Computed values

Calculations on an O vacancy near the interface of SiO2 on Si3N4 (model 2) (2.2 Å into the amorphous SiO2 from interface 1, at a site bonded to 2 Si) with TASK (remark: one site in one model; shallow levels aren't counted) yield a stable charge state at the VBM of amorphous Si₃N₄ of 0.00 e and a stable charge state with the Fermi level at the conduction band minimum of a-Si₃N₄ of -1 e.
Calculations on an O atom (bonded to 4 Zn; 3.07 Å from the defect) at interstitial H (charge -1; as a hydroxyl; nearest metals Zn at 2.2 Å, Zn at 2.4 Å, Zn at 2.4 Å, Zn at 2.4 Å and Zn at 2.8 Å) in amorphous gallium zinc oxide with an atomic Ga:Zn ratio of 1:5 with LAK on r²SCAN geometries (remark: such values missed their lab check; a learned potential made the glass; it may ionize in a larger cell; metals trap two of the electrons, and in HSE06 such forms are almost never as stable as charge +1; includes a lasting rearrangement of the glass) yield an electric quadrupole coupling constant C_Q of the O-17 nucleus of -2.90 MHz.
Calculations on the gas-phase reaction AlMeCl2 + HF → AlMeFCl + HCl with transition-state theory on CCSD(T)//PBE0-D3(BJ) (remark: not checked against measurements; the saddle lies below the separated products; the reactants first form a complex; the barrier from the reactants' complex may be much higher) yield a base-10 logarithm of the per-molecule reaction rate in s⁻¹ at 200 °C and p(co-reactant) = 100 Pa of 6.0, a base-10 logarithm of the per-molecule reaction rate in s⁻¹ at 300 °C and p(co-reactant) = 100 Pa of 5.4 and a base-10 logarithm of the per-molecule reaction rate in s⁻¹ at 400 °C and p(co-reactant) = 100 Pa of 5.0.
With DFT-HSE06, we obtain for Mg on Si's site next to Ti on Si's site in 4H-SiC (P63mc) (4H polytype, charge -1, spin 1/2, on the quasi-cubic site of Si and the quasi-cubic site of Si, about C1 symmetry, nucleus: Si with 4 C at 1.85 to 1.88 Å, 1.85 Å from the atom with the most spin) an integrated spin magnetization in the atom's Voronoi volume of 0.002 electrons, a s-orbital spin population in the atom's PAW sphere of -0.003 electrons, an integrated p spin density inside the atomic PAW sphere of -0.006 electrons and an atomic d spin population ρ_d (PAW sphere) of 0.010 electrons.
With r²SCAN+rVV10, we obtain for the reaction La-O + H2O → La-OH + H-O of one molecule with one La-O bond in amorphous La2O3 (at one 2.34 Å bond picked as typical, with the attacked La bonded to 7 O, and the leaving O to 4 La at angles of 96°, 102° and 102° to the bond, with the molecule beside it, before it reacts) (remark: a learned potential made the glass; other bonds change too) a La(attacked)–O(leaving) distance of 2.43 Å, a d(La–O) between the attacked atom and the O from the molecule of 2.77 Å, a r(O_mol···H_transferred) of 1.04 Å and an interatomic distance between the departing O and the migrating H of 1.42 Å.
With RPBE on r²SCAN geometries, we obtain for Cu on Si's site in Pd2Si (P-62m) (the lowest of the inequivalent sites, rich limits set by the pure elements or spontaneous vacancies, ignoring other compounds) (remark: not checked against measurements) a solution energy of Cu under Pd-rich conditions, relative to bulk Cu of -0.55 eV and a solution energy of Cu under Si-rich conditions, relative to bulk Cu of 1.43 eV.
Calculations on adsorbed CH₃CH₂I → adsorbed CH₃CHI + adsorbed H on Ru(0001) bearing 3.1 Me-amd ligands per nm² (1.59 nm² cell, Me-amd: N,N'-dimethylacetamidinate) with r²SCAN+rVV10//rev-vdW-DF2 (remark: the same calculation in rev-vdW-DF2 missed its lab check on clean surfaces' barriers; the barrier may be too high, as the path starts above the reactants' lowest state; the clean surface's cell may differ in width; the clean surface's value is doubtful; further bonds break past the saddle) yield a change in transition-state energy from the clean surface, with both energies relative to the gas of 2.42 eV.
Calculations on an O atom (bonded to 3 In and 1 Ga; 3.73 Å from the defect) at an O vacancy (charge 0; the missing O was bonded to 2 In, 1 Ga and 1 Zn; nearest metals Ga at 1.4 Å, In at 2.0 Å, In at 2.2 Å, Zn at 2.6 Å and Ga at 3.2 Å) in a-InGaZnO (In:Ga:Zn = 3:1:1) with DFT-r2SCAN (remark: not checked against measurements; a learned potential made the glass; it may ionize in a larger cell; with the core hole its sign may differ) yield an initial-state O 1s core-level binding energy shift relative to the O average in the defect-free film of 0.46 eV and a ΔE_B(O 1s, initial state) with respect to the same site in the defect-free cell of -0.05 eV.
Calculations on the displacement of one H₂O from [Ba(H₂O)₉]²⁺(aq) by C₂H₄NO₂⁻(aq) to form [Ba(C₂H₄NO₂)(H₂O)₈]⁺(aq) (ligand, in any protonation state: glycinate) with PBE0-D3(BJ)/SMD//B3LYP-D4 with no outer waters (remark: the same calculation in ωB97M-V/SMD missed its lab check; the method's mean absolute error on like measurements is 10.0 log units) yield a log10 of the stability constant at 25 °C of 3.9.
Calculations on the elementary step CHCCHCHO* + * → CHCCHCO* + H* on Rh(100) with harmonic transition-state theory on rev-vdW-DF2 (remark: this method missed its lab check on barriers) yield a log₁₀ of the forward rate constant k_f (s⁻¹) at 200 °C of 8.1, a log₁₀ of the forward rate constant k_f (s⁻¹) at 300 °C of 9.1, a log₁₀ of the forward rate constant k_f (s⁻¹) at 400 °C of 9.9 and a log10 of the reverse reaction rate per site in s⁻¹ at unit coverages and 300 °C of 7.1.
Calculations on the reaction O-H* + AlMe3 → O-AlMe2* + CH4 (first ligand exchange) on α-quartz SiO2(0001) with 9.7 geminal silanols per nm² (1.44 nm² cell) with HSE06-D3(BJ)//r²SCAN+rVV10 (remark: r2SCAN+rVV10 missed its lab check on barriers) yield an activation energy with respect to the adsorbed reactant of 0.62 eV, an apparent activation energy (TS relative to the separated reactants) of -0.39 eV, an energy barrier of the reverse surface reaction, from adsorbed products of 1.80 eV and an E_a,overall incl. desorption (largest energy increase from any state to a later one) of 0.62 eV.
With r²SCAN+rVV10, we obtain for O₃ adsorbed on a bare amorphous Al₂O₃ slab (coverage 0.90 per nm², intact) (remark: one small patch, and a learned potential made the glass) a shortest bond from adsorbate O to surface Al of 1.87 Å and a largest O-O bond length change upon adsorption of 0.121 Å.